r2SCAN molecular dynamics gives the recoil ejection of SiHF from the surface of dimerized Si0.5Ge0.5(100) (2×1) precovered with one H per dimer atom and loaded with an additional 0.8 HF per nm² (center-of-mass impulse on SiHF along the outward normal, with its Si atom 1.47 Å below the highest atom and 2 Si-Si bonds to the substrate, cell area 1.22 nm², T = 0 K) (remark: not checked against measurements; the threshold for a recoil of one of its atoms alone could be quite different) a recoil energy at the ejection threshold of 6.75 eV and a threshold recoil energy normalized to the frozen-atom removal energy of 1.49.
r2SCAN molecular dynamics predicts that the recoil ejection of Cl from the surface of (111) face of silicon with one chlorine atom bonded to each outermost atom (outward normal impulse on an outermost chlorine atom bound to 1 surface silicon atom, 1.15 nm² simulation cell at 0 K) (remark: this method missed its lab check on differences between elements' cohesive energies) has a recoil energy at the ejection threshold of 4.86 eV and a threshold recoil energy normalized to the frozen-atom removal energy of 1.21.
r2SCAN molecular dynamics predicts that the recoil ejection of O from the surface of α-cristobalite SiO2(101) with 4.9 Si-H per nm² (outward normal impulse on the oxygen atom, bound to the surface via 2 silicon neighbors and recessed 1.34 Å from the highest atom, 1.63 nm² simulation cell at 0 K) (remark: not checked against measurements) has a recoil energy at the ejection threshold of 12.2 eV and a threshold recoil energy normalized to the frozen-atom removal energy of 1.28.